First-principles data

| formula | system | theory | remark | result |
|---|---|---|---|---|
| ferroelectric o-phase (Pca21) Hf0.5Zr0.5O2 (111) layer between two grounded Ru (0001) contacts | 6 cation planes thick, ordered alloy, hcp Ru strained to fit the film, abrupt single-domain model, polarization counted from cubic fluorite, polarized from bottom to top, with one O vacancy just under cation plane 2 from the bottom (by its place in the cubic fluorite), on a site that is threefold in the bulk, one per 45 Å², neutral cell | r²SCAN+rVV10 | not checked against measurements; the defect is spread over several sites | shortest vacancy–Zr distance after geometry optimization 2.40 Å; shortest vacancy–O distance after geometry optimization 1.48 Å; shortest vacancy–Hf distance after geometry optimization 2.09 Å |
| short-circuited TiN(111)/Hf0.5Zr0.5O2(001)/TiN(111) capacitor with a polar Pca2_1 film and Ti-terminated electrodes | 8 cation planes thick, ordered alloy, rock-salt TiN strained to fit the film, abrupt single-domain model, polarization counted from cubic fluorite, polarized from bottom to top, with one O vacancy between cation planes 3 and 4 from the bottom, on a site that is threefold in the bulk, one per 79 Å², neutral cell | r²SCAN+rVV10 | not checked against measurements; the film became distorted at an interface | shortest vacancy–Zr distance after geometry optimization 1.98 Å; shortest vacancy–O distance after geometry optimization 2.43 Å; shortest vacancy–Hf distance after geometry optimization 2.16 Å |
| a shorted capacitor of polar (Pca21) Hf0.5Zr0.5O2 (001) between Pt(110) electrodes | 8 cation planes thick, ordered alloy, fcc Pt strained to fit the film, abrupt single-domain model, polarization counted from cubic fluorite, polarized from bottom to top, with one O moved from the film's outermost layer into the electrode at the top interface, one per 79 Å², neutral cell | r²SCAN+rVV10 | not checked against measurements; the electrode is strained by up to 5.7%; an electrode reconstructed; the defect is spread over several sites | shortest vacancy–Zr distance after geometry optimization 2.02 Å; shortest vacancy–Pt distance after geometry optimization 1.52 Å; shortest vacancy–O distance after geometry optimization 2.03 Å; shortest vacancy–Hf distance after geometry optimization 1.86 Å; distance from the moved O to the nearest Pt (after relaxation) 2.01 Å |
| ferroelectric o-phase (Pca21) ZrO2 (111) layer between two grounded Ru (0001) contacts | 6 cation planes thick, hcp Ru strained to fit the film, abrupt single-domain model, polarization counted from cubic fluorite, polarized from bottom to top, with one O vacancy in the outermost layer at the bottom interface, one per 46 Å², neutral cell | r²SCAN+rVV10 | not checked against measurements | shortest vacancy–Zr distance after geometry optimization 2.04 Å; shortest vacancy–Ru distance after geometry optimization 1.80 Å; shortest vacancy–O distance after geometry optimization 2.20 Å |